Simulation summary

Rb2NbBr2I4 in C2/m, point defect Cl(I) (3-fold site), on 1 of 16 sublattice sites; DFT-PBEsol; substitution energy E_sub -0.7 eV
MnB2SnO6 in R-3, point defect V(Sn)^{×}, 40-atom host supercell; DFT-PBEsol; total magnetization of the cell 16 μ_B; largest on-site spin moment 3.708 μ_B
γ-TeO2 in P212121, V substituting for Te, 1 in 8; r²SCAN+D3(BJ)-ATM; total magnetization of the cell 1 μ_B; largest on-site spin moment 0.749 μ_B
Ag2O3 in Fdd2, (1 1 0) face, t_film = 16.2 Å; DFT-r2SCAN; specific surface energy 1.6 J/m²
4Hb-TaS2; rMS-RPBEl; calculated VBM–CBM gap 0.0 eV
quadruple perovskite AgCu3V4O12, point defect Vac(O)^{×}, 40-site supercell, all Δμ = 0 relative to the elemental phases; DFT-PBEsol; E_f 3.2 eV
TlCdSbBr6 in P312, (11-20) surface, 7.1 Å film; rev-vdW-DF2; E_vac − E_CBM 3.9 eV
double perovskite Sr2AlTaO6 in Fm-3m, point defect Rh(Ta), on 1 of 4 sublattice sites; WC (remark: doubtful: it includes the strain energy of another functional's geometry); substitution energy E_sub 9.3 eV